Crystal  Space group  Case  Method  Remark  Result
IrAgCu3  Cm  +3.6% biaxial strain in the (001) plane  GGA-PBEsol  without LO-TO splitting  ω_max(Γ) 249 cm-1
PbSnAg₆Ba₂  Amm2  -  optB86b-vdW  doubtful: it includes the strain energy of another functional's geometry  E_f -0.24 eV per atom
PbLaSbO₆  P312  -  MACE-MPA-0+D3(BJ) (machine-learned potential)  -  E_f -2.09 eV per atom
LiTiPtIn  F-43m  -  GGA-PBEsol  -  orientationally averaged effective hole mass (harmonic average) 1.050 m₀; modulus of rigidity (Hill average) 64.26 GPa; Young's modulus (Voigt–Reuss–Hill average) 166.6 GPa; C11 182.9 GPa; C12 112.6 GPa
Al6N2PAs3  P3m1  -  SOGGA11-X  -  calculated minimum direct energy gap 1.683 eV
B₄N₃P  Pm  -  GGA-PBEsol  -  compression modulus 286 GPa
BiScBa₂O₆  R3̄  -  SCAN0  doubtful  cell volume per atom 14.4 Å³/atom
InCdPSe  R3m  -  PBE0  -  calculated minimum direct energy gap 1.804 eV